hydroxylated α-cristobalite SiO2(101) with 4.9 single silanols per nm², reaction O-W(NtBu)2(NMe2)* + H2O → O-W(NtBu)2(OH)* + HNMe2 (co-reactant's ligand exchange; following O-H* + W(NtBu)2(NMe2)2 → O-W(NtBu)2(NMe2)* + HNMe2; the grafted W is bonded to one O of the surface), cell cross-section 1.63 nm² parallel to the surface by r²SCAN+rVV10 (remark: this method missed its lab check on barriers) => activation barrier relative to the adsorbed state 0.52 eV, ETS relative to separated reactants -0.24 eV, reverse barrier from the adsorbed products 0.60 eV, overall kinetic barrier for reaction and desorption (largest cumulative climb between any state and a later one) 0.92 eV
Si(111) with one H on each top Si atom, etch step (*Si)3SiH + HF(g) + H2O(g) → (*Si)3SiF + H2(g) + H2O(g) (HF replacing H, with H2O as the proton's relay), simulation cell with a 1.15 nm² cross-section parallel to the surface by r²SCAN+rVV10 (remark: this method missed its lab check on barriers) => activation barrier relative to the adsorbed state 1.12 eV, transition state energy with respect to the separated reactants 0.43 eV, reverse barrier from the adsorbed products 1.71 eV